Computed values

A neutral Au-site vacancy (5-fold site) in Ca3Au4Zn7 (P-1, No. 2) (28-atom supercell, referenced to the pure elements) was studied in rev-vdW-DF2 (remark: doubtful: it includes the strain energy of another functional's geometry), where its formation enthalpy equals 1.81 eV. A neutral Y-site vacancy in Y2ScCu3 (P4/mmm, No. 123) (24-atom supercell, referenced to the pure elements) was studied in GGA-PBEsol (remark: doubtful), where its formation enthalpy equals 2.18 eV. Within mBEEF, a neutral Cu vacancy in CaCuIn4 (P21/m) (24-atom cell, from the pure elements) (remark: doubtful: it includes the strain energy of another functional's geometry) is found to have a formation enthalpy of 0.32 eV. Within GGA-PBEsol, a neutral C interstitial in TaIrSi (Pnma, No. 62) (24-atom supercell, referenced to the pure elements) is found to have a formation enthalpy of 1.91 eV. A neutral Cd-site vacancy (next to 3 S and 1 Se) in Mg3Cd3S5Se (Pm, No. 6) (24-atom supercell, referenced to the pure elements) was studied in PBEsol+D3(BJ) (remark: doubtful: it includes the strain energy of another functional's geometry), where its formation enthalpy equals 4.16 eV. Within r²SCAN+D3(BJ)-ATM+SOC, a neutral In-site vacancy in Cu3In2 (P-3m1, No. 164) (45-atom supercell, Cu-rich conditions) (remark: doubtful) is found to have a formation enthalpy of 1.33 eV. Within r²SCAN, a neutral H interstitial in Cd6SSe5 (Cmmm, No. 65) (24-atom supercell, referenced to the pure elements) is found to have a formation enthalpy of 0.69 eV. A neutral Hg-site vacancy (site 3 of 3) in ordered Hg0.75Zn0.25Se0.5Te0.5 (R3m, No. 160) (32-atom supercell, referenced to the pure elements) was studied in r²SCAN (remark: doubtful), where its formation enthalpy equals 1.14 eV. Neutral antisite Sb on the As sublattice (site 5 of 6) in Ga7As6Sb (Cm, No. 8) (42-atom supercell, referenced to the pure elements) was studied in GGA-PBEsol, where its formation enthalpy equals 0.53 eV. Within HSE, a neutral O interstitial in Sr2PdAg (P2_1/m, No. 11) (32-atom supercell, referenced to the pure elements) (remark: doubtful: it includes the strain energy of another functional's geometry) is found to have a formation enthalpy of -3.84 eV. Within GGA-PBEsol, a neutral La-site vacancy in rock-salt LaSb (32-atom supercell, Sb-rich conditions) is found to have a formation enthalpy of 3.13 eV. Within PET-OMat-S (machine-learned potential), neutral interstitial In in ZnInGaSe3Te (P1, No. 1) (35-atom supercell, referenced to the pure elements) is found to have a formation enthalpy of 1.34 eV. A neutral Sc-on-Ag antisite in ScPtAg (P4/nmm) (24-atom cell, from the pure elements) was studied in SCAN+rVV10 (remark: doubtful: it includes the strain energy of another functional's geometry), where its formation enthalpy equals 0.13 eV. Neutral interstitial Sc in Sc5As4Se (I4/m, No. 87) (30-atom supercell, referenced to the pure elements) was studied in GGA-PBEsol, where its formation enthalpy equals 4.30 eV. A neutral Se-site vacancy (site 2 of 4) in ordered ZnS0.5Se0.5 (Cm, No. 8) (32-atom supercell, referenced to the pure elements) was studied in MS-PBEl (remark: doubtful: it includes the strain energy of another functional's geometry), where its formation enthalpy equals 3.34 eV. Within GGA-PBEsol, a neutral Ag-site vacancy (site 6 of 6) in Pt5Ag6 (Cm, No. 8) (33-atom supercell, Ag-rich conditions) is found to have a formation enthalpy of 1.02 eV.